Computed values

We ran r2SCAN on an O atom (bonded to 2 In and 1 Ga; 3.31 Å from the defect) at interstitial H (charge -1; as H on metal; nearest metals Zn at 1.6 Å, In at 2.3 Å, In at 2.6 Å, Ga at 3.4 Å and In at 3.6 Å) in amorphous multicomponent oxide with In, Ga and Zn cations in a mole ratio of 2:2:1 (remark: not checked against measurements; a learned potential made the glass; usually not the lowest form at this charge; without the cell's charged background, about 0.2 eV higher per unit of positive charge; with the core hole its sign may differ) and found that its initial-state contribution to the O 1s binding energy shift from the average over O atoms in the defect-free film is 0.33 eV and its O 1s BE shift (initial state only, same atom, defective minus pristine) is 0.02 eV.

When InGaZnO4 (R3m) with Ge on 11.1% of the In sites (1.4×10²¹ cm⁻³) (crystal with Ga and Zn in separate layers, periodic array of neutral dopants, at the undoped r2SCAN lattice, no spin-orbit coupling) is calculated with TASK on r2SCAN geometries (remark: not checked against measurements), the ΔEV on doping (host-core aligned) is 0.014 eV, the Bloch character retained by the valence band edge is 98 %, the Ge character at the top of the valence band is 0.0 %, the doping-induced conduction band edge shift (aligned at the host cores) is -0.214 eV, the CBM spectral weight is 96 % and the germanium character of the conduction band edge is 4.4 %.

We ran rev-vdW-DF2 on the reaction SiH2Cl* → SiHCl* + H* on Si-terminated CoSi2(111) (remark: this method missed its lab check) and found that its reaction barrier measured from the adsorbed reactant is 0.20 eV.

When polar orthorhombic (Pca21) Hf0.5Zr0.5O2 with Al on 6.25% of the cation sites and compensating vacancies on 1.56% of the O sites (stress-free, single Hf15Zr15Al2O63 special quasirandom structure, collective polarization reversal through the nonpolar tetragonal intermediate) is calculated with PBEsol (remark: not checked against measurements; the tetragonal structure is distorted), the transition-state energy for polarization switching, relative to the initial polar state is 45.9 meV per formula unit, the ΔE(reversed − initial), same dopant site occupancy is 33.6 meV per formula unit and the spontaneous polarization Ps (half the switched charge along c) is 44.4 μC/cm2.

We ran r2SCAN ΔSCF on a Zn atom (neighbours O at 1.83, 1.85 and 1.99 Å; nearest metal Ga at 2.75 Å; 2.39 Å from the defect) at an O vacancy (charge +2; the missing O was bonded to 1 Ga and 2 Zn; nearest metals Zn at 2.4 Å, Zn at 2.5 Å, Ga at 3.0 Å, Zn at 3.6 Å and Zn at 3.6 Å) in amorphous In-Ga-Zn oxide (In:Ga:Zn = 1:1:2) (remark: not checked against measurements; a learned potential made the glass; without the cell's charged background, about 0.2 eV higher per unit of positive charge) and found that its Zn 2p binding energy relative to the average for zinc in the defect-free film is 0.76 eV.

When an O atom (bonded to 2 In and 2 Zn; 3.40 Å from the defect) at interstitial H (charge +1; as a hydroxyl; nearest metals Zn at 2.4 Å, Zn at 2.6 Å, In at 2.6 Å, In at 2.8 Å and In at 3.0 Å) in amorphous In-Zn oxide (In:Zn = 1:1) is calculated with r2SCAN (remark: not checked against measurements; a learned potential made the glass; without the cell's charged background, about 0.2 eV higher per unit of positive charge; with the core hole its sign may differ), the initial-state contribution to the O 1s binding energy shift from the average over O atoms in the defect-free film is 0.30 eV and the O 1s BE shift (initial state only, same atom, defective minus pristine) is 0.12 eV.

We ran LAK on r2SCAN geometries on an O atom (bonded to 1 In, 1 Ga and 1 Zn; 3.78 Å from the defect) at an O vacancy (charge +2; the missing O was bonded to 1 In and 3 Zn; nearest metals Zn at 2.2 Å, In at 2.3 Å, Zn at 2.5 Å, Zn at 2.5 Å and Zn at 3.4 Å) in amorphous In-Ga-Zn oxide (In:Ga:Zn = 3:1:2) (remark: such values missed their lab check; a learned potential made the glass) and found that its electric quadrupole coupling constant C_Q of the O-17 nucleus is 4.44 MHz.

We ran r2SCAN+rVV10 on pyrrole adsorbed on bare Rh(111) (associative (non-dissociative) adsorption at 1.01 nm⁻²) and found that its E_def,surf is 0.33 eV, its adsorbate distortion energy is 1.35 eV, its interaction energy (E_int) of the distorted fragments, adsorbate and surface is -4.06 eV and its adsorption energy contribution from nonlocal vdW correlation is -0.61 eV.